Task: estimate the PBEsol on HSE06 geometries result for a substitutional Pt impurity at the Si site (Pt(Si)) in 3C-carborundum (3C polytype, charge +1, spin 1/2, about C1 symmetry, nucleus: Si with 4 C at 1.88 Å, 3.15 Å from the atom with the most spin) (remark: the isotropic part lacks core polarization).
Answer: ²⁹Si isotropic hyperfine coupling constant -8.02 MHz and ²⁹Si anisotropic HFCC A_aniso (A∥ = A_iso + 2A_aniso) -1.02 MHz

Q: What does DD-PBE0 on HSE06 geometries give for Pt on Si's site next to S on Si's site in diamond cubic Si (Fd-3m) (charge -1, spin 1/2, about Cs symmetry, nucleus: Si with 4 Si at 2.36 to 2.39 Å, 4.03 Å from the atom with the most spin, mean of 2 alike) (remark: this charge is never the stable one; rough, as it's sensitive to the k-mesh; the isotropic part lacks core polarization)?
A: The ²⁹Si isotropic hyperfine coupling constant is -11.0 MHz and the ²⁹Si anisotropic HFCC A_aniso (A∥ = A_iso + 2A_aniso) is -2.20 MHz.